DFT results

monoclinic MnSi₂P₄ (#8)
functional: DFT-PBE
largest atomic moment: 1.02 μB
magnetisation: 0.10 T
size of the spin polarisation at Fermi level: 99 %
lead of parallel spins over the best other order: 34 meV per magnetic atom

Sr2CrRuO6 (I4/m)
functional: DFT-r2SCAN
largest atomic moment: 2.15 μB
magnetisation: 0.00 T
lead of parallel spins over the best other order: -288 meV per magnetic atom

hexagonal Na₃Sr₂Ir₃O₁₂ (#189)
functional: DFT-PBE
largest atomic moment: 0.47 μB
magnetisation: 0.06 T
size of the spin polarisation at Fermi level: 28 %
lead of parallel spins over the best other order: -1 meV per magnetic atom

Ca2VO4 (Cmce)
functional: r2SCAN+U
largest atomic moment: 0.75 μB
magnetisation: 0.00 T
lead of parallel spins over the best other order: -41 meV per magnetic atom

LiVF3 (R-3m)
functional: DFT-r2SCAN
largest atomic moment: 2.59 μB
magnetisation: 0.00 T
lead of parallel spins over the best other order: -16 meV per magnetic atom

monoclinic FeRuO₄ (#14)
functional: r2SCAN+U
largest atomic moment: 3.92 μB
magnetisation: 0.00 T
lead of parallel spins over the best other order: -46 meV per magnetic atom

rhombohedral CsNi₄F₁₂ (#146)
functional: r2SCAN+U
largest atomic moment: 1.65 μB
magnetisation: 0.23 T
lead of parallel spins over the best other order: 13 meV per magnetic atom

monoclinic Ca₃CoTc₄O₁₂ (#6)
functional: r2SCAN+U
largest atomic moment: 2.55 μB

CaCoN (P4/nmm)
functional: DFT-r2SCAN
largest atomic moment: 2.18 μB
magnetisation: 0.00 T
size of the spin polarisation at Fermi level: 0.0 %
lead of parallel spins over the best other order: -7 meV per magnetic atom

orthorhombic NaMn₂F₆ (#65)
functional: r2SCAN+U
largest atomic moment: 4.20 μB
magnetisation: 0.00 T
lead of parallel spins over the best other order: -9 meV per magnetic atom

cubic Co₃Ga (#225)
functional: DFT-r2SCAN
largest atomic moment: 2.12 μB
magnetisation: 1.28 T
size of the spin polarisation at Fermi level: 61 %
lead of parallel spins over the best other order: 73.5 meV per magnetic atom

trigonal KVWCl₆ (#143)
functional: r2SCAN+U
largest atomic moment: 2.44 μB
magnetisation: 0.00 T
lead of parallel spins over the best other order: -148 meV per magnetic atom

monoclinic CaCuO(PO₄) (#15)
functional: DFT-r2SCAN
remark: the magnetic order is undecided
largest atomic moment: 0.33 μB
magnetisation: 0.10 T
size of the spin polarisation at Fermi level: 2 %
lead of parallel spins over the best other order: 0.0 meV per magnetic atom

monoclinic NaV₂O₄ (#15)
functional: r2SCAN+U
remark: the magnetic order is undecided
largest atomic moment: 1.17 μB
magnetisation: 0.42 T
lead of parallel spins over the best other order: 0.0 meV per magnetic atom

monoclinic MnReI₂Cl₄ (#5)
functional: r2SCAN+U
largest atomic moment: 4.50 μB
magnetisation: 0.00 T
lead of parallel spins over the best other order: -11 meV per magnetic atom

monoclinic Mg₂FeO₄ (#12)
functional: r2SCAN+U
largest atomic moment: 3.25 μB
magnetisation: 0.00 T
lead of parallel spins over the best other order: -65 meV per magnetic atom

monoclinic CoO (#12)
functional: r2SCAN+U+rVV10
largest atomic moment: 2.50 μB
magnetisation: 0.00 T
lead of parallel spins over the best other order: -76.1 meV per magnetic atom
experimental value: CoO (NaCl type, Fm-3m): ordered moment 3.8 μB (for Co, extrapolated to 0 K)

trigonal Bi₃Ni₂TaO₉ (#164)
functional: r2SCAN+U
largest atomic moment: 1.64 μB
magnetisation: 0.00 T
lead of parallel spins over the best other order: -69 meV per magnetic atom

AgPbF8 (P-1)
functional: DFT-HSE06
largest atomic moment: 0.46 μB
magnetisation: 0.00 T
lead of parallel spins over the best other order: -2 meV per magnetic atom

tetragonal Pb₂VO₃F₂ (#107)
functional: r2SCAN+rVV10
largest atomic moment: 0.68 μB
magnetisation: 0.00 T
lead of parallel spins over the best other order: -28 meV per magnetic atom

monoclinic K₂Mn₃S₄ (#13)
functional: DFT-PBE
largest atomic moment: 3.73 μB
magnetisation: 0.00 T
lead of parallel spins over the best other order: -525 meV per magnetic atom

BaEuNb2O6 (P4/mmm)
functional: DFT-r2SCAN
remark: the magnetic order is undecided
largest atomic moment: 6.82 μB
magnetisation: 0.58 T
size of the spin polarisation at Fermi level: 3 %
lead of parallel spins over the best other order: 4 meV per magnetic atom

Na3CrO4 (I-42m)
functional: r2SCAN+rVV10
remark: the magnetic order is undecided
largest atomic moment: 0.76 μB
magnetisation: 0.10 T
lead of parallel spins over the best other order: 0.0 meV per magnetic atom

CsTiVF6 (F-43m)
functional: DFT-r2SCAN
largest atomic moment: 2.26 μB
magnetisation: 0.00 T